Calculated properties

formula; space group; case; functional; remark; result
ZrSSe; -; isolated sheet; LDA; doubtful; valence band maximum below the vacuum level 5.91 eV
Mo4SeTe7; No. 156; -; LDA; without LO-TO splitting; ω_max(Γ) 315 1/cm